Simulation summary

At the MACE-MPA-0 (machine-learned potential) level, Sr₄ZnCdBi₄ (Cm, #8) ((001) plane strained biaxially by +3.6%) (remark: without LO-TO splitting) shows a highest phonon wavenumber at q = 0 (without LO–TO splitting) of 128 1/cm.